1. HfV2Al4 (space group #139): DFT-r2SCAN unscreened plasma energy of free electrons 1.98 eV, least unscreened plasma energy over polarisations 1.47 eV, lowest plasmon 17.20 eV, sunlight absorbed by an opaque piece 47 %, daylight through a 10 nm film 19 %, width of hyperbolic range 0.00 eV
2. HfTiSn (space group #194): DFT-r2SCAN unscreened plasma energy of free electrons 1.55 eV, least unscreened plasma energy over polarisations 1.22 eV, lowest plasmon 16.22 eV, sunlight absorbed by an opaque piece 44 %, daylight through a 10 nm film 26 %, width of hyperbolic range 0.00 eV
3. BaAuIn2Ga (space group #107): DFT-r2SCAN unscreened plasma energy of free electrons 5.30 eV, least unscreened plasma energy over polarisations 4.87 eV, lowest plasmon 11.07 eV, plasmonic quality −ε1/ε2 at 633 nm 0.33, sunlight absorbed by an opaque piece 39 %, daylight through a 10 nm film 26 %
4. NdNiIn4 (space group Cmcm): DFT-r2SCAN unscreened plasma energy of free electrons 4.17 eV, least unscreened plasma energy over polarisations 3.21 eV, lowest plasmon 12.18 eV, plasmonic quality −ε1/ε2 at 633 nm 0.08, sunlight absorbed by an opaque piece 36 %, daylight through a 10 nm film 17 %
5. ZrIrZn2 (space group Pmmn): DFT-r2SCAN unscreened plasma energy of free electrons 4.23 eV, least unscreened plasma energy over polarisations 3.89 eV, lowest plasmon 15.73 eV, sunlight absorbed by an opaque piece 48 %, daylight through a 10 nm film 17 %, width of hyperbolic range 0.00 eV
6. La2RuPd (space group Amm2): DFT-r2SCAN unscreened plasma energy of free electrons 2.95 eV, least unscreened plasma energy over polarisations 2.64 eV, lowest plasmon 12.06 eV, plasmonic quality −ε1/ε2 at 633 nm 0.02, sunlight absorbed by an opaque piece 45 %, daylight through a 10 nm film 24 %
7. TiPd2Cu (space group #139): DFT-r2SCAN unscreened plasma energy of free electrons 4.27 eV, least unscreened plasma energy over polarisations 3.82 eV, lowest plasmon 10.51 eV, sunlight absorbed by an opaque piece 43 %, daylight through a 10 nm film 17 %, width of hyperbolic range 0.11 eV
8. Mn2Co4Zn3 (space group P-3m1): DFT-r2SCAN unscreened plasma energy of free electrons 5.46 eV, least unscreened plasma energy over polarisations 5.26 eV, lowest plasmon 14.89 eV, sunlight absorbed by an opaque piece 40 %, daylight through a 10 nm film 27 %, width of hyperbolic range 0.00 eV